Simulation summary

oxidation of the Si-Si bond in the silicon cluster model Si(SiH3)(OH)2-SiH3 by HOCl in aqueous solution, etchant conc. 1 M, single-step oxidation, 3 added explicit H₂O
functional: ωB97M-V/C-PCM//B3LYP-D4
remark: this method missed its lab check; only the oxidant's O transfer was searched, and its Cl transfer may be much faster
effective activation Gibbs energy at 25 °C (maximum rise above the lowest preceding minimum, reactants included): 84.1 kJ mol⁻¹
per-bond log10 TST rate (rate in s⁻¹) for 1 M etchant at T = 25 °C: -1.9

Fe(C10H12N2O8)²⁻ ion in water solution, octahedral, quintet, ligand bound by 2 amine N and 4 carboxyl O; ligand, in any protonation state: ethylenediaminetetraacetate
functional: B3LYP-D4/C-PCM with 12 explicit outer waters
dav(Fe–O_carboxyl): 2.114 Å
avg. d(Fe–N_amine): 2.267 Å
number of H-bonds donated to outer-shell waters: 0.00
H-bond count with outer waters (solute as acceptor): 11

Si vacancy with added H near the interface of nitrided SiO2 on 4H-SiC(11-20), 2.2 Å into the 4H-SiC from interface 1
functional: HISS
remark: one site in one model; a metastable level in HSE06; the passivant doesn't stay bonded at the defect; the defect moves or rebonds away from this site; includes a wider rearrangement of the stack; its depth differs with its charge; a broken-symmetry spin state; the same calculation in HSE06 missed its lab check
trap energy ET − EV for the +1/0 transition, with EV of 4H-SiC: 0.57 eV

Br/Cu(110) at a coverage of 2.8 atoms/nm², recoil ejection of Br from the surface, T = 0 K, cell area A = 0.72 nm², E_recoil = 3.941 eV, outward and ⊥ surface, outermost Br bound to 2 substrate Cu atoms, single trajectory
functional: r2SCAN molecular dynamics
out-of-plane kinetic energy of the bromine atom at 17.18 fs: 3.31 eV
out-of-plane kinetic energy of the bromine atom at 37.69 fs: 2.32 eV
out-of-plane kinetic energy of the bromine atom at 62.6 fs: 1.52 eV
out-of-plane kinetic energy of the bromine atom at 87.82 fs: 1.08 eV
out-of-plane kinetic energy of the bromine atom at 123.06 fs: 0.79 eV
out-of-plane kinetic energy of the bromine atom at 158.93 fs: 0.67 eV

amorphous In-Ga mixed oxide with a molar In-to-Ga ratio of 1:2, O atom (bonded to 2 In and 2 Ga; 3.95 Å from the defect) at an O vacancy (charge 0; the missing O was bonded to 2 In and 2 Ga; nearest metals In at 1.8 Å, Ga at 2.1 Å, Ga at 2.1 Å, In at 2.6 Å and Ga at 3.3 Å)
functional: r2SCAN
remark: such values missed their lab check; a learned potential made the glass
oxygen-17 quadrupolar coupling C_Q: -1.65 MHz
quadrupolar asymmetry: 0.32

TiN(001)/a-SiO2/TiN(001) (+1.7 O/nm²), O atom (bonded to 1 Si at 1.59 Å and 1 Ti at 1.88 Å with an angle of 148°; 3.2 Å from the defect's centre; 2.1 Å into the amorphous SiO2 from the electrode's outer plane) at O on N's site (in the electrode's outer plane) in a stack
functional: PBEsol ΔSCF on r2SCAN geometries
remark: atoms' shifts narrowly missed their lab check; one small model of the interface; the oxide's binding energies are probably too high
O 1s XPS peak position in binding energy (EF = 0, calibrated to one measured peak): 530.93 eV

a 6-atom Sb cluster on bare MgO(100), lowest flat-lying form
functional: r2SCAN+rVV10
remark: the flat form isn't level
shortest intracluster Sb–Sb distance: 2.64 Å
shortest bond length to surface O: 2.98 Å
overall charge state of the cluster from Bader charge analysis: -0.19 e
ms of the cluster (Hirshfeld, net): 0.0 μ_B
adhesion energy of the cluster to the support, without cluster relaxation energy (positive = attractive): 1.43 eV

excess helium atom in a-Ti35Al15N50, in one cell, at the highest saddle of the easiest endless path, with nearby atoms Ti 1.81, Ti 1.93, N 2.02, N 2.08 Å away
functional: r2SCAN
remark: a learned potential made the glass; no mode is imaginary here, as the unstable one also moves the host
lowest of the three normal-mode frequencies of helium in a rigid host: 421 cm^-1
intermediate of the three vibrational eigenfrequencies of the He atom in a static host: 785 cm^-1
highest of the three normal-mode frequencies of helium in a rigid host: 908 cm^-1

gaseous Y(CH3)Cp2
functional: ωB97X-D3(BJ)
dipole moment μ: 1.69 D

gaseous Mo(NtBu)2(OH)2, name: bis(tert-butylimido)dihydroxomolybdenum
functional: binary-encounter-Bethe (BEB) theory on G0W0 levels//ωB97X-D3(BJ)
remark: not checked against measurements
Maxwellian-averaged ionization rate coefficient at an electron temperature of 2 eV: 8.7e-16 m³/s
Maxwellian-averaged ionization rate coefficient at an electron temperature of 3 eV: 7.1e-15 m³/s
Maxwellian-averaged ionization rate coefficient at an electron temperature of 5 eV: 4.7e-14 m³/s
Maxwellian-averaged ionization rate coefficient at an electron temperature of 10 eV: 2.5e-13 m³/s

bare rutile GeO2(110), ordered monolayer of the amine C6H7N (R-NH2 → RNH2*, R = phenyl), 2.8 molecules per nm², 1 per cell
functional: rev-vdW-DF2
remark: not checked against measurements; sensitive to the slab's thickness
energy change per molecule on reaction of the gas with the uncoated surface (negative if energy is released): -1.92 eV
monolayer formation energy per unit area from the uncoated surface and the gas (negative if favourable): -5.4 eV/nm²

tetragonal (P42/nmc) ZrO2 with Ba on 6.25% of the cation sites and Ta on 12.5% of the cation sites, stress-free, one quasi-random Zr26Ta4Ba2O64 cell
functional: r2SCAN+rVV10
remark: the tetragonal cell is distorted, and is tetragonal only on average
Bader charge of Ta (average): 3.03 e
Bader charge of Zr (average): 2.69 e
Bader charge of Ba (average): 1.55 e
Bader charge of O (average): -1.33 e

GaSb (F-43m) with Cd on 6.25% of the Ga sites (1.1×10²¹ cm⁻³), periodic array of neutral dopants, at the undoped r2SCAN+rVV10 lattice, no spin-orbit coupling
functional: TASK on r2SCAN geometries
remark: not checked against measurements
Fermi energy below the valence band edge for jellium doping of the pure host to the same hole density: 0.413 eV

amorphous In-Zn mixed oxide with a molar In-to-Zn ratio of 5:1, O atom (of a hydroxyl; neighbours Zn at 1.97 Å (which has 5 O), In at 2.18 Å (5 O); H at 0.974 Å; 0.97 Å from the defect) at interstitial H (charge -1; as a hydroxyl; nearest metals Zn at 2.5 Å, In at 2.6 Å, In at 2.6 Å, In at 2.7 Å and In at 3.1 Å)
functional: LAK ΔSCF on r2SCAN geometries
remark: a learned potential made the glass; it may ionize in a larger cell; metals trap two of the electrons, and in HSE06 such forms are almost never as stable as charge +1; includes a lasting rearrangement of the glass; without the cell's charged background, about 0.2 eV higher per unit of positive charge
EB(O 1s) − ⟨EB(O 1s, defect-free film)⟩: 0.83 eV

amorphous oxide with a metal composition of In:Ga:Zn = 2:3:1, O atom (neighbours Zn at 2.06 Å (which has 5 O), In at 2.14 Å (5 O), In at 2.17 Å (6 O), In at 2.30 Å (6 O)), quenched, defect-free, sample ID 8, 1 eV broadening applied, energy calibrant: measured ZnO peak
functional: r2SCAN with a full core hole
remark: not checked against measurements; a learned potential made the glass
O K-edge absorption intensity at the top of peak 1 of 3 (as a cross section): 1.23 Mb
maximum cross-section σ_max of O K-edge absorption peak 2 of 3: 0.69 Mb
O K-edge absorption cross section at the 3rd of 3 peaks: 0.37 Mb

reaction Ni(iPr-dad)2* → Ni(iPr-dad)* + iPr-dad* on Al/Ni-terminated NiAl(110) precovered with 0.6 iPr-dad per nm², 1.64 nm² cell, iPr-dad: 1,4-diisopropyl-1,4-diazabutadiene
functional: RPBE//rev-vdW-DF2
remark: the path may rise further; any barrier to entering the layer is left out; only an estimate, as no saddle converged
apparent activation energy relative to the gas-phase reactant: 2.90 eV

amorphous In-Zn oxide (In:Zn = 1:5), O atom (neighbours Zn at 1.89 Å (which has 3 O), Zn at 1.95 Å (4 O), Zn at 1.98 Å (4 O), Zn at 2.03 Å (4 O); 3.03 Å from the defect) at an O vacancy with one H 2.6 Å away (charge +1; as H on metal; the missing O was bonded to 1 In and 3 Zn; the metals nearest to the vacant site are Zn at 2.4 Å, Zn at 2.6 Å, Zn at 2.7 Å, In at 2.9 Å and Zn at 3.1 Å)
functional: LAK on r2SCAN geometries
remark: such values missed their lab check; a learned potential made the glass; includes a lasting rearrangement of the glass
oxygen-17 quadrupolar coupling C_Q: 3.29 MHz
quadrupolar asymmetry: 0.59

transition state for the gas-phase protolysis reaction MoCl5 + PH3 → Mo(PH2)Cl4 + HCl, along the doublet reaction coordinate
functional: ωB97X-D3(BJ)
r_H–Cl (forming bond): 1.50 Å
Mayer bond order of the developing hydrogen–chlorine bond: 0.52

Pca2_1 Hf0.5Zr0.5O2 (001) slab in vacuum (6 cation layers), c is the polar axis, cation planes alternate between Hf and Zr, top and bottom surfaces each gain 1 NH3 per cell (26 Å²), face names follow the as-cut polarization
functional: r2SCAN on r2SCAN+rVV10 geometries
remark: not checked against measurements; the film left that phase as it relaxed, and what it became depends on the search; rough, as the bare film leaves this phase
adsorption energy per NH3 relative to the bare film (negative if favorable): -0.892 eV

LaCl3(10-10), reaction La(SCH3)2* + Cl* → La vacancy + LaCl(SCH3)2(g) at a top La atom (originally bonded to 8 Cl), 1.96 nm² cell
functional: rev-vdW-DF2//r2SCAN+rVV10
remark: not checked against measurements
E_des of the etch product: 5.37 eV

amorphous Zr2Al2O7, one triplet O2 molecule, at one cell's bottleneck, centred 1.18 Å from the nearest atom of the undisturbed glass, closest contact O to Al 1.89 Å
functional: r2SCAN+rVV10
remark: not checked against measurements; a learned potential made the glass; bonds of the glass change; the search can miss sites where the gas takes an electron or reacts; for the intact gas, which may also react with the glass; the gas is partly an ion, which semilocal DFT favours; some of the gas's spin passes to the glass; a lower path may be missing
permeation activation energy EP (maximum along the most favorable pathway through the glass, measured from the free gas): 5.00 eV
activation energy for diffusion, from the most stable site to the top of the easiest path through the glass: 3.45 eV
change in the permeation barrier due to zero-point motion: 0.07 eV

SiH2Cl on Ni/Si-terminated NiSi(111) with 1.3 iPr-amd nm⁻² preadsorbed, 1.54 nm² cell, iPr-amd: N,N'-diisopropylacetamidinate
functional: rev-vdW-DF2
net Bader charge of the adsorbate: -0.22 e
Δφ on adsorption: 0.17 eV
highest harmonic wavenumber of the adsorbate: 2124 cm^-1

rutile TiO2, Ti-site Al, total magnetic moment 1 μB for q = 0 and 0 μB for q = -1
functional: HSE06 + one-dimensional multiphonon theory
remark: depends on the cell's size; other routes probably dominate; such values missed their lab check badly, and real capture can be far faster
electron trapping cross-section at room temperature, direct multiphonon mechanism, trap charge 0 before capture: 1e-24 cm²
electron trapping cross-section at 450 K, direct multiphonon mechanism, trap charge 0 before capture: 8.5e-24 cm²
direct multiphonon rate coefficient for electron capture at room temperature into the defect with initial charge q = 0: 1.2e-17 cm³/s

wurtzite GaN (P63mc), In on Ga's site next to interstitial Be, charge +2, Cs symmetry, local vibrational mode: the 2nd highest of 5
functional: PBEsol at r2SCAN's lattice
harm. freq.: 817 cm^-1

cubic GaAs (F-43m), Li in an interstitial site at the As core of the perfect 60° dislocation, Burgers vector 1/2⟨110⟩, line along ⟨110⟩, glide plane (111), core structure: glide set, with a 5/7 ring and a single period, one defect per 16.0 Å of line
functional: r2SCAN
remark: this method missed its lab check in Si; includes the potential of a charged line, which depends on the cell
segregation energy to the dislocation for charge state +1, sign chosen so that positive means attraction: 0.65 eV

amorphous InGaZnO4 with an amorphous HfO2 overlayer, O atom (bonded to 2 Ga at 1.88 to 2.06 Å, 1 In at 2.22 Å and 1 Zn at 2.29 Å; 4.7 Å from the defect's centre; 1.6 Å into the amorphous InGaZnO4 from the interface) at a Ga vacancy with added 2 H (charge -1; 4.0 Å into the amorphous InGaZnO4 from the interface) in a stack
functional: r2SCAN ΔSCF on HSE06 geometries
remark: atoms' shifts narrowly missed their lab check; one small model of the interface; includes a wider rearrangement of the stack; the passivant doesn't stay bonded at the defect
O 1s binding energy shift with respect to the same atom without the defect: 0.58 eV

fluorinated monoclinic HfO2(001), with 7.6 bridging F per nm², Mo atom (bonded to 6 C) of intact adsorbed Mo(CO)6, coverage 0.95 per nm²
functional: HSE06 ΔSCF on r2SCAN+rVV10 geometries
remark: not checked against measurements; one of several forms of this termination; the surface is metastable, as it has a lower form; less sure for a transition metal in a compound
Mo 3d5/2 chemical shift relative to Mo bonded to 6 C in gas-phase hexacarbonylmolybdenum(0): 0.15 eV

bilayer of SnSSe (S-Sn-Se from the bottom) in AbC AcB stacking, stacking written from the bottom layer up, anion sites capitalized
functional: r2SCAN+rVV10
vertical distance between the nearest atomic planes of adjacent layers: 3.113 Å
interlayer shear mode of rigid layers: 16.3 cm^-1
wavenumber of the rigid-layer breathing mode: 28.8 cm^-1

wurtzite AlN with Mg on 25% of the cation sites and Hf on 25% of the cation sites, with the dopants filling whole columns along c, stress-free, Al24Mg12Hf12N48 cell, uniform polarization reversal through the layered hexagonal structure
functional: r2SCAN+rVV10
saddle-point volume per cation site: 22.71 Å^3
c/a ratio at the saddle point: 1.276
calculated band gap (at the transition state): 2.26 eV

formation of Mo(s), C6H6(g), 6 HCN(g) and 9 H2(g) from Mo(C6H6)2(g) and 6 NH3(g)
functional: rev-vdW-DF2
remark: this method missed its lab check, putting depositions too far uphill
reaction energy (electronic): 11.43 eV
Gibbs reaction energy at 200 °C, all gases at 1 bar each: 3.38 eV
Gibbs reaction energy at 300 °C, all gases at 1 bar each: 2.13 eV
Gibbs reaction energy at 400 °C, all gases at 1 bar each: 0.87 eV

Si-Si bond breaking in SiH2-Si by F⁻/NH4⁺ in water, edge site, ten-atom Si cage with H termination, (100)-face cluster model, associative mechanism, 3 additional explicit waters, preformed etchant complex at 1 mol/L
functional: r2SCAN-D4/SMD//B3LYP-D4
remark: this method missed its lab check
ΔGPC relative to isolated reactants (T = 25 °C): -4.5 kJ mol⁻¹

gas-phase dissociative electron attachment e⁻ + VO(OEt)3 → VO(OEt)2 + OEt⁻
functional: B2GP-PLYP-D3(BJ)//ωB97X-D3(BJ)
remark: not checked against measurements
thermodynamic threshold energy at 0 K: 2.49 eV